Simulation summary

[PBE] SnGe in Fmmm: D(E) averaged from about 0.2 eV below to about 0.2 eV above EF = 0.397 states/eV per atom, Fermi-surface average of vF = 8.877 10⁵ m/s